Computed values

With LDA, we obtain for LaLu3Te2SeS (Pm) (remark: doubtful: it includes the strain energy of another functional's geometry) a ΔH_mix relative to La4Te2SeS (P2/m) and Lu4Te2SeS (P2/m) of 13.85 meV atom⁻¹.